First-principles data

crystal	symmetry	case	theory	remark	surface formation energy [J m-2]
BiCsN(110) surface	C2/m, #12	9.2 Å thick film	DFT-LDA	doubtful: it includes the strain energy of another functional's geometry	0.27
PtIr(10-11) surface	R-3m, #166	9.5 Å thick film	GGA-PBEsol	-	2.43
Sr4O3F2(010) surface	C2/m, #12	7.2 Å thick film	r²SCAN	-	1.02
HgCaO2(11-20) surface	P63/mmc, #194	5.3 Å thick film	DFT-LDA	doubtful: it includes the strain energy of another functional's geometry	0.79
Cs2In2As2O	C2/m	(010) surface, 10.8 Å film	HSE	-	0.43
HfTiN	P3m1	(11-20) surface, 12.4 Å film	r2SCAN+SOC	doubtful: it includes the strain energy of another functional's geometry	2.37
Ni4PtCo2(010) surface	Imm2, #44	5.2 Å thick film	EAM (force field)	-	2.14
Zr2Ni4ZnAl	P-3m1	(10-10) surface, 10.5 Å film	MS-B86bl	doubtful: it includes the strain energy of another functional's geometry	2.39
RhHfSi(100) surface	Pnma, #62	12.9 Å thick film	r²SCAN	-	2.65
Ga10NiLa2(101) surface	I4/mmm, #139	8.5 Å thick film	PET-OMat-S (machine-learned potential)	-	0.77
Zn2AuZr(110) surface	Fm-3m, #225	9.0 Å thick film	r2SCAN+SOC	-	1.13
Cd2OSe(100) surface	Pnma, #62	12.0 Å thick film	PBEsol+D3	doubtful: it includes the strain energy of another functional's geometry	0.74
Al3Co2Ti3(10-10) surface	P-62m, #189	17.4 Å thick film	WC	doubtful: it includes the strain energy of another functional's geometry	2.65
Al4GaPt(110) surface	I41/amd, #141	4.2 Å thick film	r2SCAN+SOC	-	1.29
Ba6Mg2In	Fmmm	(100) surface, 6.1 Å film	PET-OMat-S (machine-learned potential)	-	0.28
Pb5S3Te2(010) surface	R-3m, #166	4.3 Å thick film	r²SCAN	-	0.20